We ran GGA-PBEsol on Pd on Co's site next to a vacancy of Co in fluorite-type CoSi2 (Fm-3m) (in the lowest form on its migration path) (remark: not checked against measurements) and found that its relaxation volume is 3.1 Å³.